Computed values

- cubic CuSe<sub>2</sub>(001) slab, film thickness 12.0 Å: GGA-PBE D(E) averaged from about 0.2 eV below to about 0.2 eV above E<sub>F</sub> 0.556 states/eV per atom